First-principles data

Ti$_2$NbC (010) surface (space group C2/m), 10.6 Å film by PET-OMat-S (machine-learned potential) → surface energy 2.24 J/m²
SnFBr (space group P2$_1$/m), nanosheet, 1 layer by HSEsol (remark: doubtful: the cells may differ in a second way, such as a distortion that only some of them made, so their differences needn't come from the stated change) → ionization potential 6.44 eV